* fluorinated MgO(111), with 13.1 bridging F per nm², recoil ejection of MgF3 from the surface, kick along the outward normal to the group MgF3 as a whole with ligands that it shared with its neighbours, which has 3 Mg-O and 6 F-Mg bonds to the surface and whose Mg lies 0.96 Å below the highest atom, 0.91 nm² cell at 0 K: HSE06 on r²SCAN geometries (remark: not checked against measurements) neutral MgF3 removal energy at frozen geometry 14.92 eV